compound; system; functional; remark; result
isolated slab with 6 metal-atom layers built from bulk ferroelectric Pca21 HfO2 in the (100) orientation; polar axis c, 1×2 cell, bare, doped with 1 La for Hf and 1 F for O per 51 Å² cell, dopants in the middle layers; r²SCAN on r²SCAN+rVV10 geometries; not checked against measurements; "La substitution energy, hexagonal La2O3 and HF consumed and monoclinic HfO2 and H2O produced -0.115 eV per La; vacuum-level step change abs(ΔE_vac(doped) − ΔE_vac(undoped)) 0.12 eV"
a free-standing (111) film of 6 cation layers cut from monoclinic (P21/c) ZrO2; bare, doped with 2 La for Zr and 1 O vacancy per 49 Å² cell, dopants in the second cation layer; r²SCAN+rVV10; not checked against measurements; "reaction energy for La doping that consumes hexagonal La2O3 and yields monoclinic ZrO2 0.115 eV per La; vacuum-level step change ΔΔE_vac (doped minus undoped, dopant side minus opposite side) -0.65 eV"